Within SOGGA11-X, CuF₃ (copper(III) fluoride) [C2/m] is found to have a maximum atom-resolved spin moment of 1.270 μB.